First-principles data

r2SCAN meta-GGA predicts that AgZnGaSe₃ (space group I4̄2d, no. 122) has an electronic permittivity by r2SCAN of 7.38. r2SCAN meta-GGA gives Cd₂ZnSe₃ (space group Imm2, no. 44) an electronic permittivity by r2SCAN of 6.56. r2SCAN meta-GGA predicts that SrGe₃S₄ (space group Pm, no. 6) has an electronic permittivity by r2SCAN of 10.12. r2SCAN meta-GGA predicts that MgZnO₂ (space group I4̄2d, no. 122) has an electronic permittivity by r2SCAN of 3.42. r2SCAN meta-GGA predicts that CdZn2Te3 (space group Cc) has an electronic permittivity by r2SCAN of 7.76. r2SCAN meta-GGA predicts that In₃VO₇ (space group Cmcm, no. 63) has an electronic permittivity by r2SCAN of 6.09. r2SCAN meta-GGA predicts that Sr4PI5 (space group C2/m) has an electronic permittivity by r2SCAN of 3.84. r2SCAN meta-GGA predicts that CaInI3 (space group Cmcm) has an electronic permittivity by r2SCAN of 4.77.